Calculations on VOI (Pmmn) with r2SCAN+U+rVV10 shifted to the HSE06 gap yield a refractive index at 589 nm (along a) of 2.52, a refractive index at 589 nm (along b) of 2.34 and a refractive index at 589 nm (along c) of 2.55.